First-principles data

Formula  Symmetry  Case  Method  Remark  Substitution energy [eV]
MnCa3N4  No. 31  substitutional scandium on the calcium site (ScCa) (site 1 of 2), 1/12 substitution  DFT-PBEsol  -  -1.20
Pd2Ti  No. 139  substitutional indium on the titanium site (InTi), 1/9 substitution  MS-PBEl  doubtful: it includes the strain energy of another functional's geometry  0.77
SnGe4Si  No. 6  substitutional lead on the tin site (PbSn) (next to 3 Ge and 1 Si), 1/4 substitution  DFT (r2SCAN)  -  0.59
Pd3RhAs8  No. 148  substitutional indium on the palladium site (InPd), 1/6 substitution  SevenNet-0 (machine-learned potential)  -  0.97